Calculated properties

At the transition-state theory with Eckart tunneling on ωB97M-V//ωB97X-D3(BJ) (ωB97X-V for some structures) level, the formation of RuH(C₆H₆)(CH₃O) from Ru(C₆H₆) and CH₃OH by gas-phase oxidative addition (remark: this method missed its lab check on rates; needs a change of spin, so may be far slower; may be far slower at low pressure) shows a base-10 logarithm of the bimolecular rate constant in cm³ molecule⁻¹ s⁻¹ for the singlet path at 100 °C in the high-pressure limit of -15.7, a base-10 logarithm of the bimolecular rate constant in cm³ molecule⁻¹ s⁻¹ for the singlet path at 200 °C in the high-pressure limit of -15.5, a base-10 logarithm of the bimolecular rate constant in cm³ molecule⁻¹ s⁻¹ for the singlet path at 300 °C in the high-pressure limit of -15.4 and a base-10 logarithm of the bimolecular rate constant in cm³ molecule⁻¹ s⁻¹ for the singlet path at 400 °C in the high-pressure limit of -15.2.
At the transition-state theory with Eckart tunneling on PBE0-D3(BJ)//ωB97X-D3(BJ) level, the gas-phase ligand exchange Rh(CH2CHCHCH2)Cp + AlH3 → RhH(CH2CHCHCH2) + AlH2Cp (remark: not checked against measurements; in ωB97M-V at 300 °C it's limited by the products' separation, so only an upper bound; one step's saddle wasn't found in DFT) shows a log10(k_∞/cm³ molecule⁻¹ s⁻¹) at 100 °C of -28.0, a log10(k_∞/cm³ molecule⁻¹ s⁻¹) at 200 °C of -23.5, a log10(k_∞/cm³ molecule⁻¹ s⁻¹) at 300 °C of -20.5 and a log10(k_∞/cm³ molecule⁻¹ s⁻¹) at 400 °C of -18.4.
According to transition-state theory with Eckart tunneling on PBE0-D3(BJ)//ωB97X-D3(BJ), the MoOF₃ + SiCl₃F abstraction channel of the gas-phase MoOF₄ + SiCl₃ reaction (remark: not checked against measurements; part of the path wasn't followed, so the barrier may be higher; overstated, as the saddle lies below the reactants) has a log10(k_∞/cm³ molecule⁻¹ s⁻¹) at 100 °C of -13.0, a log10(k_∞/cm³ molecule⁻¹ s⁻¹) at 200 °C of -13.4, a log10(k_∞/cm³ molecule⁻¹ s⁻¹) at 300 °C of -13.7 and a log10(k_∞/cm³ molecule⁻¹ s⁻¹) at 400 °C of -13.8.
According to transition-state theory with Eckart tunneling on PW6B95-D3(BJ)//ωB97X-D3(BJ), the exchange reaction Ga(CH₃)₃(g) + SiH₂Cl₂(g) → Ga(CH₃)₂Cl(g) + SiH₂ClCH₃(g) (remark: not checked against measurements) has a log10(k_∞/cm³ molecule⁻¹ s⁻¹) at 100 °C of -27.7, a log10(k_∞/cm³ molecule⁻¹ s⁻¹) at 200 °C of -25.0, a log10(k_∞/cm³ molecule⁻¹ s⁻¹) at 300 °C of -23.2 and a log10(k_∞/cm³ molecule⁻¹ s⁻¹) at 400 °C of -21.9.
At the transition-state theory with Eckart tunneling on ωB97M-V//ωB97X-D3(BJ) level, the gas-phase reaction between NiCl₂ and atomic H yielding NiCl and HCl by abstraction (remark: not checked against measurements; in ωB97M-V at 300 °C it's limited by collisions, so only an upper bound; overstated, as the saddle lies below the reactants) shows a log10(k_∞/cm³ molecule⁻¹ s⁻¹) at 100 °C of -8.7, a log10(k_∞/cm³ molecule⁻¹ s⁻¹) at 200 °C of -8.6, a log10(k_∞/cm³ molecule⁻¹ s⁻¹) at 300 °C of -8.6 and a log10(k_∞/cm³ molecule⁻¹ s⁻¹) at 400 °C of -8.5.
According to transition-state theory with Eckart tunneling on PW6B95-D3(BJ)//ωB97X-D3(BJ), the gas-phase reaction Si(OCH3)3(CH2CH2CH3) + Si(OH)3(Si(OH)3) → Si(OCH3)2(Si(OH)3)(CH2CH2CH3) + Si(OH)3(OCH3) (second reactant: a molecular model of an oxygen vacancy, which is an Si-Si bond; surface modeled: silica) (remark: not checked against measurements) has a log10(k_∞/cm³ molecule⁻¹ s⁻¹) at 100 °C of -35.2, a log10(k_∞/cm³ molecule⁻¹ s⁻¹) at 200 °C of -31.7, a log10(k_∞/cm³ molecule⁻¹ s⁻¹) at 300 °C of -29.4 and a log10(k_∞/cm³ molecule⁻¹ s⁻¹) at 400 °C of -27.7.
According to transition-state theory with Eckart tunneling on ωB97M-V//ωB97X-D3(BJ), the gas-phase abstraction Ru(CH2CHCHCH2)(PhEt) + Cl → Ru(cyclo[C(CHCH3)CHCHCHCHCH])(CH2CHCHCH2) + HCl (PhEt: ethylbenzene) (remark: not checked against measurements; in ωB97M-V at 300 °C it's limited by collisions, so only an upper bound; overstated, as the saddle lies below the reactants; the pair may be trapped as a complex) has a log10(k_∞/cm³ molecule⁻¹ s⁻¹) at 100 °C of -9.4, a log10(k_∞/cm³ molecule⁻¹ s⁻¹) at 200 °C of -9.4, a log10(k_∞/cm³ molecule⁻¹ s⁻¹) at 300 °C of -9.3 and a log10(k_∞/cm³ molecule⁻¹ s⁻¹) at 400 °C of -9.3.
According to transition-state theory with Eckart tunneling on PW6B95-D3(BJ)//ωB97X-D3(BJ), the exchange reaction RhCl₃(g) + Zn(C₂H₅)₂(g) → Rh(C₂H₅)Cl₂(g) + Zn(C₂H₅)Cl(g) (remark: not checked against measurements; a ground state's spin is unsure; overstated, as the saddle lies below the reactants; the pair may be trapped as a complex) has a log10(k_∞/cm³ molecule⁻¹ s⁻¹) at 100 °C of -10.9, a log10(k_∞/cm³ molecule⁻¹ s⁻¹) at 200 °C of -11.7, a log10(k_∞/cm³ molecule⁻¹ s⁻¹) at 300 °C of -12.2 and a log10(k_∞/cm³ molecule⁻¹ s⁻¹) at 400 °C of -12.6.
According to transition-state theory with Eckart tunneling on PW6B95-D3(BJ)//ωB97X-D3(BJ), the gas-phase proton-transfer reaction SiH₂I₂ + HCl → SiH₂ClI + HI (remark: the same calculation in ωB97M-V missed its lab check on rates) has a log10(k_∞/cm³ molecule⁻¹ s⁻¹) at 100 °C of -32.3, a log10(k_∞/cm³ molecule⁻¹ s⁻¹) at 200 °C of -28.1, a log10(k_∞/cm³ molecule⁻¹ s⁻¹) at 300 °C of -25.4 and a log10(k_∞/cm³ molecule⁻¹ s⁻¹) at 400 °C of -23.4.
According to transition-state theory with Eckart tunneling on r2SCAN-D4//ωB97X-D3(BJ), the gas-phase reaction HfCpCl3 + SiF(OH)(OSiH3)2 → Hf(OSiF(OSiH3)2)Cl3 + CpH (second reactant: a molecular model of a silanol beside a fluoride; surface modeled: silica) (remark: not checked against measurements; another of the model's groups binds in the highest saddle, which may lie too low) has a log10(k_∞/cm³ molecule⁻¹ s⁻¹) at 100 °C of -23.9, a log10(k_∞/cm³ molecule⁻¹ s⁻¹) at 200 °C of -22.7, a log10(k_∞/cm³ molecule⁻¹ s⁻¹) at 300 °C of -21.9 and a log10(k_∞/cm³ molecule⁻¹ s⁻¹) at 400 °C of -21.3.
At the transition-state theory with Eckart tunneling on r2SCAN-D4//ωB97X-D3(BJ) level, the homogeneous gas-phase silylation step SiH₂Cl₂ + SiH₄ → SiH₃SiHCl₂ + H₂ (remark: not checked against measurements) shows a log10(k_∞/cm³ molecule⁻¹ s⁻¹) at 100 °C of -47.4, a log10(k_∞/cm³ molecule⁻¹ s⁻¹) at 200 °C of -40.2, a log10(k_∞/cm³ molecule⁻¹ s⁻¹) at 300 °C of -35.4 and a log10(k_∞/cm³ molecule⁻¹ s⁻¹) at 400 °C of -32.0.
At the transition-state theory with Eckart tunneling on r2SCAN-D4//ωB97X-D3(BJ) level, the gas-phase ligand exchange Ir(EtCp)(chd) + AlCl3 → Ir(chd)Cl + Al(EtCp)Cl2 (chd: 1,3-cyclohexadiene) (remark: not checked against measurements; in ωB97M-V at 300 °C it's limited by the products' separation, so only an upper bound) shows a log10(k_∞/cm³ molecule⁻¹ s⁻¹) at 100 °C of -27.3, a log10(k_∞/cm³ molecule⁻¹ s⁻¹) at 200 °C of -23.2, a log10(k_∞/cm³ molecule⁻¹ s⁻¹) at 300 °C of -20.6 and a log10(k_∞/cm³ molecule⁻¹ s⁻¹) at 400 °C of -18.7.
According to transition-state theory with Eckart tunneling on r2SCAN-D4//ωB97X-D3(BJ), the gas-phase reaction WF6 + SiCl(OSiH3)3 → WClF5 + SiF(OSiH3)3 (second reactant: a molecular model of a chloride; surface modeled: silica) (remark: not checked against measurements) has a log10(k_∞/cm³ molecule⁻¹ s⁻¹) at 100 °C of -33.3, a log10(k_∞/cm³ molecule⁻¹ s⁻¹) at 200 °C of -29.7, a log10(k_∞/cm³ molecule⁻¹ s⁻¹) at 300 °C of -27.4 and a log10(k_∞/cm³ molecule⁻¹ s⁻¹) at 400 °C of -25.7.
At the transition-state theory with Eckart tunneling on PBE0-D3(BJ)//ωB97X-D3(BJ) level, the homogeneous gas-phase silylation step CuCl + SiH₂Cl₂ → Cu(SiHCl₂) + HCl (remark: not checked against measurements) shows a log10(k_∞/cm³ molecule⁻¹ s⁻¹) at 100 °C of -22.2, a log10(k_∞/cm³ molecule⁻¹ s⁻¹) at 200 °C of -20.2, a log10(k_∞/cm³ molecule⁻¹ s⁻¹) at 300 °C of -18.9 and a log10(k_∞/cm³ molecule⁻¹ s⁻¹) at 400 °C of -17.9.
According to transition-state theory with Eckart tunneling on PBE0-D3(BJ)//ωB97X-D3(BJ), the gas-phase reaction HfCpCl3 + cyclo[OSiH2OSiH2OSiH2OSiH2] → Hf(OSiH2OSiH2OSiH2OSiH2(cyclo[CHCHCHCHCH]))Cl3 (second reactant: a molecular model of a siloxane ring of four Si; surface modeled: silica) (remark: not checked against measurements; another of the model's groups binds in the highest saddle, which may lie too low) has a log10(k_∞/cm³ molecule⁻¹ s⁻¹) at 100 °C of -41.0, a log10(k_∞/cm³ molecule⁻¹ s⁻¹) at 200 °C of -36.0, a log10(k_∞/cm³ molecule⁻¹ s⁻¹) at 300 °C of -32.6 and a log10(k_∞/cm³ molecule⁻¹ s⁻¹) at 400 °C of -30.3.
At the transition-state theory with Eckart tunneling on ωB97M-V//ωB97X-D3(BJ) level, the gas-phase proton-transfer reaction NbBr₅ + HI → NbBr₄I + HBr (remark: this method missed its lab check on rates) shows a log10(k_∞/cm³ molecule⁻¹ s⁻¹) at 100 °C of -17.8, a log10(k_∞/cm³ molecule⁻¹ s⁻¹) at 200 °C of -16.9, a log10(k_∞/cm³ molecule⁻¹ s⁻¹) at 300 °C of -16.2 and a log10(k_∞/cm³ molecule⁻¹ s⁻¹) at 400 °C of -15.8.
At the transition-state theory with Eckart tunneling on PW6B95-D3(BJ)//ωB97X-D3(BJ) level, the gas-phase reaction Hf(CH3)2Cp2 + cyclo[NHSiH2NHSiH2] → Hf(cyclo[NSiH2NHSiH2])(CH3)Cp2 + CH4 (second reactant: a molecular model of a silazane ring of two Si; surface modeled: silicon nitride) (remark: not checked against measurements; a structure keeps a stray imaginary mode) shows a log10(k_∞/cm³ molecule⁻¹ s⁻¹) at 100 °C of -21.8, a log10(k_∞/cm³ molecule⁻¹ s⁻¹) at 200 °C of -20.8, a log10(k_∞/cm³ molecule⁻¹ s⁻¹) at 300 °C of -20.1 and a log10(k_∞/cm³ molecule⁻¹ s⁻¹) at 400 °C of -19.6.
According to transition-state theory with Eckart tunneling on ωB97M-V//ωB97X-D3(BJ), the gas-phase reaction CH3C(O)OH + SiH(OSiH3)3 → H2 + Si(OSiH3)3(OC(O)(CH3)) (second reactant: a molecular model of a hydride; surface modeled: silica) (remark: not checked against measurements) has a log10(k_∞/cm³ molecule⁻¹ s⁻¹) at 100 °C of -27.0, a log10(k_∞/cm³ molecule⁻¹ s⁻¹) at 200 °C of -24.6, a log10(k_∞/cm³ molecule⁻¹ s⁻¹) at 300 °C of -23.0 and a log10(k_∞/cm³ molecule⁻¹ s⁻¹) at 400 °C of -21.8.
According to transition-state theory with Eckart tunneling on PBE0-D3(BJ)//ωB97X-D3(BJ), the gas-phase reaction RuO4 + SiF(OH)(OSiH3)2 → RuO3(OSiF(OSiH3)2)(OH) (second reactant: a molecular model of a silanol beside a fluoride; surface modeled: silica) (remark: not checked against measurements) has a log10(k_∞/cm³ molecule⁻¹ s⁻¹) at 100 °C of -30.9, a log10(k_∞/cm³ molecule⁻¹ s⁻¹) at 200 °C of -27.7, a log10(k_∞/cm³ molecule⁻¹ s⁻¹) at 300 °C of -25.6 and a log10(k_∞/cm³ molecule⁻¹ s⁻¹) at 400 °C of -24.1.
At the transition-state theory with Eckart tunneling on ωB97M-V//ωB97X-D3(BJ) level, the exchange reaction NbF₅(g) + SiCl₄(g) → NbClF₄(g) + SiCl₃F(g) (remark: not checked against measurements) shows a log10(k_∞/cm³ molecule⁻¹ s⁻¹) at 100 °C of -23.0, a log10(k_∞/cm³ molecule⁻¹ s⁻¹) at 200 °C of -21.2, a log10(k_∞/cm³ molecule⁻¹ s⁻¹) at 300 °C of -20.0 and a log10(k_∞/cm³ molecule⁻¹ s⁻¹) at 400 °C of -19.1.
At the transition-state theory with Eckart tunneling on PW6B95-D3(BJ)//ωB97X-D3(BJ) level, the gas-phase abstraction Pt(MeCp)(CH3)3 + CH3 → Pt(MeCp)(CH2)(CH3)2 + CH4 (remark: not checked against measurements) shows a log10(k_∞/cm³ molecule⁻¹ s⁻¹) at 100 °C of -18.0, a log10(k_∞/cm³ molecule⁻¹ s⁻¹) at 200 °C of -17.2, a log10(k_∞/cm³ molecule⁻¹ s⁻¹) at 300 °C of -16.6 and a log10(k_∞/cm³ molecule⁻¹ s⁻¹) at 400 °C of -16.2.
According to transition-state theory with Eckart tunneling on ωB97M-V//ωB97X-D3(BJ), the homogeneous gas-phase silylation step In(CH₃)₃ + SiHCl₃ → In(SiCl₃)(CH₃)₂ + CH₄ (remark: not checked against measurements) has a log10(k_∞/cm³ molecule⁻¹ s⁻¹) at 100 °C of -33.2, a log10(k_∞/cm³ molecule⁻¹ s⁻¹) at 200 °C of -29.5, a log10(k_∞/cm³ molecule⁻¹ s⁻¹) at 300 °C of -27.0 and a log10(k_∞/cm³ molecule⁻¹ s⁻¹) at 400 °C of -25.2.
At the transition-state theory with Eckart tunneling on r2SCAN-D4//ωB97X-D3(BJ) level, the exchange reaction MoO₂Br₂(g) + Si₂H₆(g) → MoH(O)₂Br(g) + SiH₃SiH₂Br(g) (remark: not checked against measurements) shows a log10(k_∞/cm³ molecule⁻¹ s⁻¹) at 100 °C of -30.1, a log10(k_∞/cm³ molecule⁻¹ s⁻¹) at 200 °C of -26.8, a log10(k_∞/cm³ molecule⁻¹ s⁻¹) at 300 °C of -24.6 and a log10(k_∞/cm³ molecule⁻¹ s⁻¹) at 400 °C of -23.0.
According to transition-state theory with Eckart tunneling on r2SCAN-D4//ωB97X-D3(BJ), the gas-phase proton-transfer reaction SiH₂Cl₂ + N₂H₄ → SiH₂ClNHNH₂ + HCl (remark: the same calculation in ωB97M-V missed its lab check on rates) has a log10(k_∞/cm³ molecule⁻¹ s⁻¹) at 100 °C of -16.3, a log10(k_∞/cm³ molecule⁻¹ s⁻¹) at 200 °C of -15.8, a log10(k_∞/cm³ molecule⁻¹ s⁻¹) at 300 °C of -15.5 and a log10(k_∞/cm³ molecule⁻¹ s⁻¹) at 400 °C of -15.2.
According to transition-state theory with Eckart tunneling on ωB97M-V//ωB97X-D3(BJ), the gas-phase ligand exchange VOCl3 + AlH3 → VH(O)Cl2 + AlH2Cl (remark: not checked against measurements; in ωB97M-V at 300 °C it's limited by collisions, so only an upper bound; overstated, as the saddle lies below the reactants; the pair may be trapped as a complex) has a log10(k_∞/cm³ molecule⁻¹ s⁻¹) at 100 °C of -9.4, a log10(k_∞/cm³ molecule⁻¹ s⁻¹) at 200 °C of -9.3, a log10(k_∞/cm³ molecule⁻¹ s⁻¹) at 300 °C of -9.5 and a log10(k_∞/cm³ molecule⁻¹ s⁻¹) at 400 °C of -9.8.
According to transition-state theory with Eckart tunneling on ωB97M-V//ωB97X-D3(BJ) (ωB97X-V for some structures), the gas-phase oxidative addition Ru(cymene) + NH3 → RuH(cymene)(NH2) (cymene: p-cymene) (remark: this method missed its lab check on rates; needs a change of spin, so may be far slower; may be far slower at low pressure) has a log₁₀ k_∞ at 100 °C (triplet PES, k_∞ in cm³ molec⁻¹ s⁻¹) of -15.6, a log₁₀ k_∞ at 200 °C (triplet PES, k_∞ in cm³ molec⁻¹ s⁻¹) of -15.2, a log₁₀ k_∞ at 300 °C (triplet PES, k_∞ in cm³ molec⁻¹ s⁻¹) of -14.8 and a log₁₀ k_∞ at 400 °C (triplet PES, k_∞ in cm³ molec⁻¹ s⁻¹) of -14.6.
According to transition-state theory with Eckart tunneling on r2SCAN-D4//ωB97X-D3(BJ), the gas-phase abstraction Ru(chd)(CO)3 + NH2 → Ru(cyclo[CH2CHCHCHCHCH])(CO)3 + NH3 (chd: 1,3-cyclohexadiene) (remark: not checked against measurements) has a log10(k_∞/cm³ molecule⁻¹ s⁻¹) at 100 °C of -12.1, a log10(k_∞/cm³ molecule⁻¹ s⁻¹) at 200 °C of -12.3, a log10(k_∞/cm³ molecule⁻¹ s⁻¹) at 300 °C of -12.3 and a log10(k_∞/cm³ molecule⁻¹ s⁻¹) at 400 °C of -12.4.
At the transition-state theory with Eckart tunneling on ωB97M-V//ωB97X-D3(BJ) level, the gas-phase reaction SiCl3(CH2CH2CH3) + Si(OH)(OSiH3)3 → Si(OSiH3)3(OSiCl2(CH2CH2CH3)) + HCl (second reactant: a molecular model of a lone silanol; surface modeled: silica) (remark: not checked against measurements; part of the path wasn't followed, so the barrier may be higher) shows a log10(k_∞/cm³ molecule⁻¹ s⁻¹) at 100 °C of -25.3, a log10(k_∞/cm³ molecule⁻¹ s⁻¹) at 200 °C of -23.8, a log10(k_∞/cm³ molecule⁻¹ s⁻¹) at 300 °C of -22.7 and a log10(k_∞/cm³ molecule⁻¹ s⁻¹) at 400 °C of -22.0.
According to transition-state theory with Eckart tunneling on PW6B95-D3(BJ)//ωB97X-D3(BJ), the gas-phase reaction WCl5 + SiH(OSiH3)3 → WHCl4 + SiCl(OSiH3)3 (second reactant: a molecular model of a hydride; surface modeled: silica) (remark: not checked against measurements; strong spin-orbit coupling is left out) has a log10(k_∞/cm³ molecule⁻¹ s⁻¹) at 100 °C of -20.8, a log10(k_∞/cm³ molecule⁻¹ s⁻¹) at 200 °C of -19.8, a log10(k_∞/cm³ molecule⁻¹ s⁻¹) at 300 °C of -19.1 and a log10(k_∞/cm³ molecule⁻¹ s⁻¹) at 400 °C of -18.5.
According to transition-state theory with Eckart tunneling on r2SCAN-D4//ωB97X-D3(BJ), the gas-phase protolysis Pt(CH3)2(CO)2 + HCl → Pt(CH3)Cl(CO)2 + CH4 (remark: the same calculation in ωB97M-V missed its lab check on rates) has a log10(k_∞/cm³ molecule⁻¹ s⁻¹) at 100 °C of -23.1, a log10(k_∞/cm³ molecule⁻¹ s⁻¹) at 200 °C of -21.0, a log10(k_∞/cm³ molecule⁻¹ s⁻¹) at 300 °C of -19.6 and a log10(k_∞/cm³ molecule⁻¹ s⁻¹) at 400 °C of -18.6.
According to transition-state theory with Eckart tunneling on r2SCAN-D4//ωB97X-D3(BJ), the SiF₃ + SiH₃F abstraction channel of the gas-phase SiF₄ + SiH₃ reaction has a log10(k_∞/cm³ molecule⁻¹ s⁻¹) at 100 °C of -27.6, a log10(k_∞/cm³ molecule⁻¹ s⁻¹) at 200 °C of -24.4, a log10(k_∞/cm³ molecule⁻¹ s⁻¹) at 300 °C of -22.2 and a log10(k_∞/cm³ molecule⁻¹ s⁻¹) at 400 °C of -20.7.
At the transition-state theory with Eckart tunneling on r2SCAN-D4//ωB97X-D3(BJ) level, the exchange reaction WCl₆(g) + AlH₃(g) → WHCl₅(g) + AlH₂Cl(g) (remark: not checked against measurements; part of the path wasn't followed, so the barrier may be higher) shows a log10(k_∞/cm³ molecule⁻¹ s⁻¹) at 100 °C of -15.0, a log10(k_∞/cm³ molecule⁻¹ s⁻¹) at 200 °C of -14.5, a log10(k_∞/cm³ molecule⁻¹ s⁻¹) at 300 °C of -14.0 and a log10(k_∞/cm³ molecule⁻¹ s⁻¹) at 400 °C of -13.7.